{"formula": "(110) zinc blende ZnS surface", "sg": "F4̄3m", "case": "5.7 Å slab", "measured": "bulk ZnS (β, F-43m): band gap 3.6 eV (0 K)", "xc": "PBEsol+D3", "calculated VBM–CBM gap [eV]": 2.29}
{"formula": "(112̄0) AlBNSb surface", "sg": "P3m1", "case": "5.1 Å slab", "xc": "r2SCAN+rVV10", "ionization potential (IP) [eV]": 4.64}
{"formula": "FeTa2O6", "sg": "P42/mnm", "case": "(100) surface, 4.8 Å film", "xc": "PET-OMat-S (machine-learned potential)", "surface energy σ [J m⁻²]": 0.90}
{"formula": "(100) Zn₃SSe₂ surface", "sg": "Cmc2₁", "case": "5.9 Å slab", "xc": "PET-OMAD-S+D3(BJ) (machine-learned potential)", "surface energy σ [J m⁻²]": 0.66}
{"formula": "CdHg2SeTe2", "sg": "P3m1", "case": "Cl substituting for Se, 1 in 4", "xc": "GGA-PBEsol", "ΔE_sub [eV]": -0.15}
{"formula": "TiTaRuCo", "sg": "P4mm", "xc": "GGA-PBEsol", "enthalpy of formation [eV/atom]": -0.39}
{"formula": "(112̄0) Li₄AuCuSb₂ surface", "sg": "R3m", "case": "11.3 Å slab", "xc": "GGA-PBEsol", "calculated VBM–CBM gap [eV]": 0.22}
{"formula": "hafnium(III) nitride", "sg": "P6₃mc", "measured": "HfN (cubic, Fm-3m): formation enthalpy -88.24 kcal/mol", "xc": "GGA-PBE", "remark": "doubtful: it includes the strain energy of another functional's geometry", "enthalpy of formation [eV/atom]": -1.27}
{"formula": "(112̄0) ordered CdS₀.₅Se₀.₅ surface", "sg": "R3m", "case": "6.4 Å slab", "xc": "HSE06", "ionization potential (IP) [eV]": 6.36}
{"formula": "(101̄0) gallium mononitride surface", "case": "5.5 Å slab", "measured": "bulk GaN (P63mc): band gap 3.44 eV (direct)", "xc": "GGA-PBE", "calculated VBM–CBM gap [eV]": 1.93}
{"formula": "ordered W₀.₅Mo₀.₅Te₂", "sg": "Cm", "xc": "r2SCAN+rVV10", "calculated direct band gap [eV]": 1.144}
{"formula": "(110) antifluorite dipotassium hexachloroplatinate surface", "case": "3.4 Å slab", "xc": "GGA-PBEsol", "ionization potential (IP) [eV]": 6.76}
{"formula": "InScSe3", "sg": "P63/mmc", "case": "(11-20) surface, 8.6 Å film", "xc": "GGA-PBEsol", "avg. NN distance r_NN [Å]": 2.574, "distance between the top and bottom atomic planes of the slab [Å]": 7.685, "shortest interatomic distance d_min [Å]": 2.427}
{"formula": "Rb₂AgInBr₅Cl", "sg": "I4mm", "xc": "revPBE+D3(BJ)", "remark": "doubtful: the cell and its end members may not have kept one structure", "ΔH_mix relative to Rb₂AgInBr₆ (Fm3̄m) and Rb₂AgInCl₆ (Fm3̄m) [meV per atom]": 2.235}
{"formula": "(112̄0) ordered CdSe₀.₅Te₀.₅ surface", "sg": "R3m", "case": "6.7 Å slab", "xc": "GGA-PBEsol", "avg. NN distance r_NN [Å]": 2.642, "distance between the top and bottom atomic planes of the slab [Å]": 5.019, "shortest interatomic distance d_min [Å]": 2.576}
{"formula": "ordered WS₀.₅Se₁.₅", "sg": "C2/m", "case": "two-dimensional (2D) nanosheet, 1-layer", "xc": "LDA", "CBM effective mass [m_0]": 0.37}
{"formula": "(100) ordered Zr₀.₅Ti₀.₅O₂ surface", "sg": "C2/m", "case": "18.2 Å slab", "xc": "SevenNet-0 (machine-learned potential)", "surface energy σ [J m⁻²]": 0.77}
{"formula": "(112̄0) PtNi₂Si₆ surface", "sg": "P3̄m1", "case": "3.9 Å slab", "xc": "GGA-PBEsol", "remark": "doubtful: it includes the strain energy of another functional's geometry", "surface energy σ [J m⁻²]": 1.49}
{"formula": "(100) HfWTe₈ surface", "sg": "P422", "case": "13.0 Å slab", "xc": "GGA-PBE", "remark": "doubtful: it includes the strain energy of another functional's geometry", "surface energy σ [J m⁻²]": 0.11}
{"formula": "(110) α-caesium chloride surface", "case": "17.2 Å slab", "measured": "bulk CsCl (Pm-3m): band gap 8.3 eV", "xc": "PBE+D3(BJ)", "calculated VBM–CBM gap [eV]": 4.50}
{"formula": "Cs2IBr", "sg": "I4/mmm", "case": "Te substituting for Br, under -0.8% of biaxial strain in the (001) plane, 1 in 8", "xc": "PBE+D3", "total spin magnetic moment of the cell [μ_B]": 1, "maximum spin magnetic moment on a single atom [μ_B]": 0.727}
{"formula": "(110) TiSiGe surface", "sg": "F222", "case": "6.4 Å slab", "xc": "r²SCAN", "density of states within about 0.2 eV of the Fermi energy [states/eV per atom]": 0.429}
{"formula": "Si₂GeO₆", "sg": "C2", "xc": "rigid-ion Morse (force field)", "atomic volume [A^3/atom]": 13.7}
{"formula": "(112̄0) ordered Hf₀.₇₅Zr₀.₂₅ surface", "sg": "P6̄m2", "case": "8.0 Å slab", "xc": "GGA-PBE", "avg. NN distance r_NN [Å]": 3.030, "distance between the top and bottom atomic planes of the slab [Å]": 6.188, "shortest interatomic distance d_min [Å]": 3.012}
{"formula": "lithium nickel dioxide", "sg": "I4₁/amd", "case": "Zn substitutional on Li (Zn_Li), site fraction 1/8", "xc": "GGA-PBE", "lattice parameter a [Å]": 4.048, "c lattice constant [Å]": 8.344, "average bond length at the dopant site (4 nearest neighbors) [Å]": 2.047, "volume change per atom [%]": 2.200}
{"formula": "(112̄0) AuCu surface", "sg": "P6̄m2", "case": "5.7 Å slab", "xc": "GGA-PBE", "E_vac − E_F [eV]": 4.89}
{"formula": "Tl₄In₄ICl₃Br₄", "sg": "I4mm", "xc": "LDA", "enthalpy of formation [eV/atom]": -0.93}
{"formula": "(010) Ti₂CrN₃ surface", "sg": "Immm", "case": "8.4 Å slab", "xc": "GGA-PBE", "avg. NN distance r_NN [Å]": 2.043, "distance between the top and bottom atomic planes of the slab [Å]": 6.527, "shortest interatomic distance d_min [Å]": 1.966}
{"formula": "MgHg₂Zn₃S₆", "sg": "Cm", "case": "Cd substitutional on Zn (Cd_Zn) (site 3 of 3), site fraction 1/6", "xc": "r²SCAN", "ΔE_sub [eV]": 0.42}
{"formula": "MgCdSn2O6", "sg": "R3", "xc": "r2SCAN+rVV10", "remark": "doubtful: it includes the strain energy of another functional's geometry", "enthalpy of formation [eV/atom]": -2.10}
{"formula": "Hf2ZrW3N6", "sg": "P3", "xc": "PET-MAD-S 1.6 (machine-learned potential)", "K_0 [GPa]": 283}
{"formula": "(112̄0) GaAlB₂N₄ surface", "sg": "P3m1", "case": "5.7 Å slab", "xc": "MACE-MPA-0 (machine-learned potential)", "surface energy σ [J m⁻²]": -0.04}